Calculated properties

r²SCAN run on BaZn2InSn, (100) film, thickness ≈ 9 Å, indices referred to the ordered cell, Tl substituted for the outermost In (remark: doubtful) finished: density of states within about 0.2 eV of the Fermi energy = 0.383 states/eV per atom
optB88-vdW run on TiNbMo6 (Amm2), neutral point defect H(i), simulation box of 32 atoms finished: density of states within about 0.4 eV of the Fermi energy = 0.600 states/eV per atom
HSE run on FePTe (P2_1/c) finished: calculated max. energy gap near E_F = 1.876 eV, calculated HOMO-LUMO energy gap ΔE_HL = 1.876 eV
N12 run on VMo3 (Immm), (010) surface, 8.7 Å film (remark: doubtful: it includes the strain energy of another functional's geometry) finished: specific surface energy = 3.08 J/m^2
r²SCAN run on Sr2SnO4 (P42/ncm), Re substituting for Sn, 1 in 4 finished: unit cell dimension a = 5.738 Å, cell length c = 12.52 Å, average bond length at the dopant site (6 nearest neighbors) = 2.027 Å, relative change in volume per atom = -1.055 %
r²SCAN run on Fe5Co6Ga (Immm) finished: density of states within about 0.4 eV of the Fermi energy = 0.273 states/eV per atom, spin polarization near the Fermi level = 3.46 %, maximum atom-resolved spin moment = 3.101 Bohr magnetons
HSE run on CuCo2Te4 (I41/amd), Br substituting for Te, 1 in 16 finished: density of states within about 0.4 eV of the Fermi energy = 0.212 states/eV per atom
HISS run on ordered ZnS0.5Se0.5 (Cm), neutral point defect V(Se) (site 1 of 3), simulation box of 36 atoms finished: calculated max. energy gap near E_F = 2.517 eV, calculated HOMO-LUMO energy gap ΔE_HL = 2.517 eV
GW (G0W0 from r²SCAN) run on (100)-oriented ordered InP0.5As0.5 surface (Pca2_1), d_slab = 7.3 Å finished: calculated lowest direct band-gap energy E_dir = 2.372 eV
AM05 run on TiZr8 (P6/mmm) finished: density of states within about 0.4 eV of the Fermi energy = 1.095 states/eV per atom
r²SCAN run on CaBi (P4/mmm) finished: unit cell dimension a = 3.752 Å, cell length c = 4.357 Å, density ρ = 6.742 g/cm³, mean nearest-neighbour distance = 3.433 Å, shortest interatomic distance = 3.433 Å
GGA-PBEsol run on Ni4AuZn3 (Pmma), neutral Ni-on-Zn antisite (site 3 of 3), 32-atom cell finished: density of states within about 0.4 eV of the Fermi energy = 0.796 states/eV per atom
r²SCAN run on (111)-oriented fcc Co surface, d_slab = 10.0 Å finished: specific surface energy = 2.40 J/m^2 [lab value: Co (Fm-3m): mean surface energy 1.95 J/m² (solid at melting point)]
MACE-MPA-0 (machine-learned potential) run on Sc3RhCo2 (P4/mmm) finished: G_VRH = 59.68 GPa, VRH Young's modulus = 154.8 GPa, second-order elastic constant C11 = 230.5 GPa, second-order elastic constant C12 = 73.18 GPa, second-order elastic constant C13 = 78.01 GPa, second-order elastic constant C33 = 225.9 GPa
HSEsol run on (101)-oriented SrMnSb2 surface (P4/nmm), d_slab = 12.2 Å (remark: not the ground state) finished: density of states within about 0.2 eV of the Fermi energy = 0.171 states/eV per atom, spin polarization near the Fermi level = 62.61 %, maximum atom-resolved spin moment = 4.218 Bohr magnetons
MS0 run on Pt2B (P6_3/mmc), point defect Ti(Pt), 1 out of 16 finished: density of states within about 0.4 eV of the Fermi energy = 0.500 states/eV per atom